DFT results

We ran DD-PBE0 on HSE06 geometries on N on O's site next to a vacancy of O in θ-Al2O3 (C2/m) (charge 0, spin 1/2, on the O site with 3 Al at a mean 1.83 Å and the O site with 4 Al at a mean 1.93 Å, about Cs symmetry, nucleus: O with 3 Al at 1.76 to 1.88 Å, 3.19 Å from the atom with the most spin, mean of 2 alike) (remark: this charge is never the stable one) and found that its isotropic ¹⁷O hyperfine constant A_iso is -12.6 MHz, its A_dip(¹⁷O) (A∥ = A_iso + 2A_dip) is -2.42 MHz, its quadrupolar coupling constant χ of oxygen-17 is 2.80 MHz and its site spin magnetisation (Voronoi-cell integration) is 0.029 electrons.
When the Si_Hf–Si_Hf pair in hafnium oxide HfO2 (Pca21, No. 29) (charge +1, spin 1/2, about C1 symmetry, nucleus: O with 1 Si at 1.65 Å and 2 Hf at 2.17 to 2.31 Å, 2.53 Å from the atom with the most spin) is calculated with PBEsol on HSE06 geometries (remark: a lower, rearranged state exists; the electron may be partly the host's own), the isotropic ¹⁷O hyperfine constant A_iso is -14.9 MHz, the A_dip(¹⁷O) (A∥ = A_iso + 2A_dip) is -15.8 MHz, the quadrupolar coupling constant χ of oxygen-17 is -3.77 MHz and the site spin magnetisation (Voronoi-cell integration) is 0.098 electrons.
When the F_O–Ti_Zr pair in monoclinic ZrO2 (charge -1, spin 1, on the O site with 3 Zr at a mean 2.09 Å, about C1 symmetry, nucleus: O with 3 Zr at 2.11 to 2.22 Å and 1 Ti at 2.18 Å, 2.18 Å from the atom with the most spin) is calculated with DD-PBE0 on HSE06 geometries, the isotropic ¹⁷O hyperfine constant A_iso is 1.62 MHz, the A_dip(¹⁷O) (A∥ = A_iso + 2A_dip) is -1.57 MHz, the quadrupolar coupling constant χ of oxygen-17 is 0.40 MHz and the site spin magnetisation (Voronoi-cell integration) is 0.046 electrons.